We ran RPA@r2SCAN on Zr2CuAl [Pmmm] and found that its formation energy is -0.25 eV per atom.

When TiAl$_5$ [P6$_3$22, #182] is calculated with MS2 (remark: doubtful: it includes the strain energy of another functional's geometry), the formation energy is -0.19 eV per atom.

We ran HSE06 on Pd$_2$CuZn$_5$ [I4/mmm, #139] and found that its formation energy is -0.41 eV per atom.

When Ca$_5$Sb$_2$OTe [P4/mmm, #123] is calculated with HSE06, the formation energy is -1.75 eV per atom.

When KAgRbIrH$_6$ [F-43m, #216] is calculated with MS1, the formation energy is -0.07 eV per atom.

When Rb$_2$PdF$_3$Br [Amm2, #38] is calculated with LDA (remark: doubtful: it includes the strain energy of another functional's geometry), the formation energy is -2.06 eV per atom.

We ran HSE06 on SrAg2Te2 [P-3m1] and found that its formation energy is -0.90 eV per atom.

We ran PBEsol on BaSr$_2$Ti$_3$O$_9$ [P4/mmm, #123] and found that its formation energy is -3.24 eV per atom.

We ran HSE06 on In$_2$GaAlSb$_4$ [I-4, #82] (remark: doubtful: it includes the strain energy of another functional's geometry) and found that its formation energy is -0.24 eV per atom.

We ran rVV10 on NbWS$_2$Te$_2$ [P3m1, #156] and found that its formation energy is -0.54 eV per atom.

We ran RPA@r2SCAN on SnHgS$_2$ [R-3m, #166] and found that its formation energy is -0.44 eV per atom.

We ran PET-OMat-S (machine-learned potential) on Pr$_2$Ag$_2$ZnHgGa$_4$ [C222, #21] and found that its formation energy is -0.43 eV per atom.

When Ca$_4$SbTe$_2$Cl [I4/mmm, #139] is calculated with HSE06, the formation energy is -1.74 eV per atom.

We ran SG4 on PdCu3 [Cmcm] and found that its formation energy is -0.06 eV per atom.

When CdMgSSe [Pmn2$_1$, #31] is calculated with r2SCAN, the formation energy is -1.17 eV per atom.

When TiVW2N2 [Imm2] is calculated with vdW-DF3-opt2, the formation energy is -0.78 eV per atom.

When Pt2CuZn [Pmmm] is calculated with HSE06, the formation energy is -0.48 eV per atom.

We ran SOGGA on Zn5Ag3Al4 [Cm] and found that its formation energy is -0.02 eV per atom.

We ran PBEsol on Mo$_2$Mn$_3$Si [R-3m, #166] and found that its formation energy is -0.29 eV per atom.

We ran r2SCAN on Au$_6$In [C2/m, #12] and found that its formation energy is -0.08 eV per atom.

When TaVAu$_{10}$ [Imm2, #44] is calculated with LDA (remark: not the ground state; doubtful: it includes the strain energy of another functional's geometry), the formation energy is -0.01 eV per atom.

When ScRhPt2 [#123] is calculated with PBEsol, the formation energy is -0.93 eV per atom.

We ran r2SCAN+SOC on RhCu$_2$Al$_3$ [P-3m1, #164] and found that its formation energy is -0.56 eV per atom.

We ran HSE06 on Ti2CuZn [I4/mmm] and found that its formation energy is -0.03 eV per atom.